WC gives a (010) slab of calcium zirconium oxide Ca2ZrO4 [Pbam] (14.7 Å film) a conduction band minimum below the vacuum level of 0.92 eV.
r2SCAN gives FrSnTe3 [P-1] a conduction-band effective mass of 0.74 m_e.